## alpha-GaN, point defect Ca$_{Ga}$, q = +1, S = 1, approx. Cs point group
DD-PBE0 on HSE06 geometries results
summed spin population Σρ(Ca): 0.08 electrons
summed spin population Σρ(Ga): -0.04 electrons
summed spin population Σρ(N): 1.96 electrons